Within SCAN, Ti₂W₂AlC₃ (titanium tungsten aluminum carbide) in P3m1 is found to have a theoretical energy gap of 0.00 eV.

Within DFT (LDA), SrGaGeH in P3m1 (+2% biaxial strain in the (10-10) plane) (remark: doubtful: the gap is so narrow that the bands may be crossed or inverted) is found to have a theoretical lowest direct band-gap energy E_dir of 0.043 eV.